Computed values

Formula, Symmetry, System, Method, Remark, Calculated largest gap near EF [eV], Calculated E_LUMO − E_HOMO [eV]
Rb₂MnF₅, "P4/mmm, tetragonal", "Ge_Mn, 1-in-4 replacement", DFT (r2SCAN), "doubtful: the moment doesn't fit the electron count, so bands are partly filled on this k-mesh", 1.419, 0.018